Simulation summary

optB86b-vdW run on 5-layer stack of BN in Ab Bc Ab Ca Ab stacking, stacking listed bottom to top, anions in uppercase (remark: not checked against measurements) finished: electrostatic potential offset of layer 2 relative to layer 1 (averaged over each layer's atoms, layers labelled from the bottom) = 157.0 mV, electrostatic potential offset of layer 3 relative to layer 2 (averaged over each layer's atoms, layers labelled from the bottom) = -138.7 mV, electrostatic potential offset of layer 4 relative to layer 3 (averaged over each layer's atoms, layers labelled from the bottom) = -141.6 mV, electrostatic potential offset of layer 5 relative to layer 4 (averaged over each layer's atoms, layers labelled from the bottom) = 112.5 mV
HSE06 on r²SCAN+rVV10 geometries run on few-layer MoS2 (N = 4, stacking order AbA BcB CbC BcB), stacking listed bottom to top, anions in uppercase (remark: not checked against measurements) finished: electrostatic potential offset of layer 2 relative to layer 1 (averaged over each layer's atoms, layers labelled from the bottom) = -43.9 mV, electrostatic potential offset of layer 3 relative to layer 2 (averaged over each layer's atoms, layers labelled from the bottom) = -1.1 mV, electrostatic potential offset of layer 4 relative to layer 3 (averaged over each layer's atoms, layers labelled from the bottom) = -6.5 mV
optB86b-vdW run on 5-layer stack of WS2 in AbA BcB CaC AbA BaB stacking, stacking listed bottom to top, anions in uppercase (remark: not checked against measurements) finished: electrostatic potential offset of layer 2 relative to layer 1 (averaged over each layer's atoms, layers labelled from the bottom) = -49.6 mV, electrostatic potential offset of layer 3 relative to layer 2 (averaged over each layer's atoms, layers labelled from the bottom) = -57.7 mV, electrostatic potential offset of layer 4 relative to layer 3 (averaged over each layer's atoms, layers labelled from the bottom) = -57.9 mV, electrostatic potential offset of layer 5 relative to layer 4 (averaged over each layer's atoms, layers labelled from the bottom) = -8.0 mV
r²SCAN+rVV10 run on multilayer WSe2 (layers: 5, stacking: AbA BcB AbA CaC AbA), stacking listed bottom to top, anions in uppercase (remark: not checked against measurements) finished: electrostatic potential offset of layer 2 relative to layer 1 (averaged over each layer's atoms, layers labelled from the bottom) = -38.8 mV, electron transfer into layer 2 from the underlying layer 1 = 1.36 ×10¹² cm⁻², electrostatic potential offset of layer 3 relative to layer 2 (averaged over each layer's atoms, layers labelled from the bottom) = 47.8 mV, electron transfer into layer 3 from the underlying layer 2 = -1.46 ×10¹² cm⁻², electrostatic potential offset of layer 4 relative to layer 3 (averaged over each layer's atoms, layers labelled from the bottom) = 47.6 mV, electron transfer into layer 4 from the underlying layer 3 = -1.47 ×10¹² cm⁻²